Calculated properties

Ga2TeSe (P63mc) / r2SCAN+D3(BJ) / lattice constant a: 3.921 Å / lattice constant c: 16.53 Å / density: 5.223 g/cm³ / mean distance to the nearest neighbour: 2.495 Å / mean spacing of the layers: 8.263 Å
D022 NbAl3 (I4/mmm, tetragonal), vanadium substituting for Nb, sublattice concentration 1/9 / DFT-PBEsol / lattice constant a: 3.815 Å / lattice constant c: 8.534 Å / mean distance from the doped site to its 12 nearest neighbours: 2.781 Å / change in volume per atom: -0.809 %
KNaTa2O6 (P4/mmm, tetragonal), W substituting for Ta, sublattice concentration 1/6 / DFT-PBE / lattice constant a: 3.995 Å / lattice constant c: 7.982 Å / mean distance from the doped site to its 6 nearest neighbours: 1.960 Å / change in volume per atom: -0.786 %
NbW3S7Se (P3m1), As substituting for S (site 1 of 7), 1 in 21 / r2SCAN+D3(BJ) / lattice constant a: 3.221 Å / lattice constant c: 24.93 Å / mean distance from the doped site to its 3 nearest neighbours: 2.614 Å / change in volume per atom: 0.496 %
CuAu-ordered Ga2SbAs (P-4m2) / DFT-PBEsol / lattice constant a: 4.164 Å / lattice constant c: 5.900 Å
La2AgCuSi2 (P-6m2, hexagonal) / DFT-PBEsol / lattice constant a: 4.249 Å / lattice constant c: 8.376 Å
MoO3 (R-3m) / DFT-PBEsol / lattice constant a: 5.361 Å / lattice constant c: 6.563 Å / density: 4.390 g/cm³ / mean distance to the nearest neighbour: 1.895 Å / mean distance from Mo to its 6 nearest neighbours: 1.895 Å; vs measured: MoO3 (molybdite, orthorhombic, Pnma): density = 4.692 g/cm³ (294 K)
cubic AlN (F-43m, cubic) / DFT-PBEsol / lattice constant a: 4.388 Å / density: 3.223 g/cm³ / mean distance to the nearest neighbour: 1.900 Å / mean distance from Al to its 4 nearest neighbours: 1.900 Å; vs measured: a = 4.37 Å (zincblende); AlN (hexagonal, P63mc): density = 3.25 g/cm³ (293 K)
2H-WSe2 (P63/mmc, hexagonal), P substituting for Se, sublattice concentration 1/16 / PBE+D3(BJ) / lattice constant a: 3.281 Å / lattice constant c: 12.58 Å / mean distance from the doped site to its 3 nearest neighbours: 2.412 Å / change in volume per atom: -1.295 %
D019 NbCo3 / DFT-PBE / lattice constant a: 5.168 Å / lattice constant c: 4.150 Å / density: 9.332 g/cm³ / mean distance to the nearest neighbour: 2.487 Å / shortest distance between two atoms: 2.454 Å
Y2GeSiO7 (Cm, monoclinic) / DFT-PBEsol (remark: doubtful) / lattice constant a: 6.912 Å
Ge3BrI5 (P3m1, trigonal) / r2SCAN+rVV10 / lattice constant a: 4.188 Å / lattice constant c: 20.48 Å
HfSi5N8 (I-4) / DFT-r2SCAN / lattice constant a: 6.661 Å / lattice constant c: 6.584 Å
Ge2SiC3 (Cm, monoclinic) / DFT-PBE / lattice constant a: 10.57 Å / lattice constant b: 3.209 Å / lattice constant c: 4.682 Å / density: 4.857 g/cm³ / mean distance to the nearest neighbour: 1.786 Å / β of the conventional cell: 115.6 °
HfNb2 (P-3m1), Mn substituting for Hf, 25% Mn / DFT-PBEsol / lattice constant a: 4.664 Å / lattice constant c: 5.637 Å / mean distance from the doped site to its 14 nearest neighbours: 2.978 Å / change in volume per atom: -5.096 %
YSi2 (P6/mmm), In substituting for Si, 1 in 16 / DFT-PBEsol / lattice constant a: 4.123 Å / lattice constant c: 3.891 Å / mean distance from the doped site to its 3 nearest neighbours: 2.524 Å / change in volume per atom: 2.440 %